Calculated properties

With r2SCAN, we obtain for WMo intermetallic (Cmmm, No. 65) (+2.4% (100) biaxial strain) an average DOS within approximately ±0.2 eV of the Fermi level of 0.498 states/eV per atom, a ⟨vF⟩ of 7.711 10⁵ m/s, an E_strained − E_unstrained of 30.11 meV/atom and an avg. in-plane stress (+ = tension) of 12.53 GPa.

With SevenNet-0 (machine-learned potential), we obtain for the cesium thallium fluoride CsTlF3 (Pm-3m, No. 221) a lowest zone-centre optic mode frequency (negative when imaginary) of 47.03 cm-1.

Calculations on La3Au4 intermetallic (R-3, No. 148) with PBEsol yield an average DOS within approximately ±0.4 eV of the Fermi level of 0.769 states/eV per atom.

With r2SCAN, we obtain for Ge3Sn (P-4m2, No. 115) (remark: doubtful: it includes the strain energy of another functional's geometry) a ΔHf of 0.05 eV per atom.

With PBE, we obtain for Pb3HfSn2O9 (Cmmm) an average volume per atom of 14.2 A^3/atom.

With r2SCAN, we obtain for copper(I) vanadate (Cu3VO4) (I-42m, No. 121) an a of 4.534 Å, a unit-cell edge length c of 8.932 Å, a ρ of 5.528 g/cm^3 and a mean nearest-neighbor separation of 1.859 Å.

With MACE-MPA-0 (machine-learned potential), we obtain for the titanium tantalum oxide Ti5TaO10 (Amm2, No. 38) an average volume per atom of 11.8 A^3/atom.

Calculations on the copper nickel indium antimonide Cu3Ni3In2Sb2 (Pmm2, No. 25) (-3.6% (001) biaxial strain) with PET-MAD-S 1.6 (machine-learned potential) yield an E_strained − E_unstrained of 23.23 meV/atom and an avg. in-plane stress (+ = tension) of -6.409 GPa.

With PW91, we obtain for GeSi3O8 (Cmmm, No. 65) a theoretical minimum vertical band gap of 3.552 eV.

Calculations on Cs2AuInBr6 (Pmn21) with LDA yield a theoretical Eg of 0.45 eV.

Calculations on TaNbW2 intermetallic (P2/m, No. 10) (-2% (001) biaxial strain) with MACE-MPA-0 (machine-learned potential) yield an average volume per atom of 16.8 A^3/atom.

Calculations on the indium aluminum antimonide InAlSb2 (R3m, No. 160) with PBE yield a ρ of 4.816 g/cm^3, a mean nearest-neighbor separation of 2.739 Å, an a of 4.545 Å, a unit-cell edge length c of 22.28 Å and a mean In-site bond distance (CN = 4) of 2.834 Å.